crystal	space group	functional	remark	mixing enthalpy with respect to P4/nmm ZnSe and P4/nmm CdSe [meV per atom]
ZnCd3Se4	I-42m	r²SCAN+D4	doubtful: the cell and its end members may not have kept one structure	20.76